LaNb2O6 (space group C2/m), (40-3) surface; r²SCAN; surface energy per unit area: 0.79 J m-2
Li3BiS3 (space group P-31m), (11-22) face; r²SCAN; surface energy per unit area: 0.32 J m-2
NiSiO3 (nickel metasilicate) (space group C2/c), (1 0 0) face; r2SCAN+U; surface energy per unit area: 1.30 J m-2
Mg5Pd6Ag4Si16 (space group F-43m), (331) surface; r²SCAN; surface energy per unit area: 0.90 J m-2
Mn7(PO4)6 (space group P-1), (0 1 0) face; r²SCAN; surface energy per unit area: 0.58 J m-2
Zr7Te (space group Fm-3m), (1 0 0) face; r²SCAN; surface energy per unit area: 1.46 J m-2
PbPd2O4 (space group I41/a), (1 0 1) face; r²SCAN; surface energy per unit area: 1.11 J m-2
SrNb2Sb2O9 (space group I4/mmm), (1 0 3) face; r²SCAN (remark: perhaps lowered by a distortion); surface energy per unit area: 0.51 J m-2
CaBe2Ge2-type GdIr2Si2, (0 0 1) face; r2SCAN+rVV10; surface energy per unit area: 2.06 J m-2
SrW2O6 (space group C2/m), (1 1 1) face; r²SCAN; surface energy per unit area: 0.75 J m-2
TcFe6Ge (space group Cmmm), (0 1 1) face; r²SCAN; surface energy per unit area: 2.19 J m-2
AgCd2InS4 (space group Cm), (0 0 1) face; r²SCAN (remark: may be polar); surface energy per unit area: 0.52 J m-2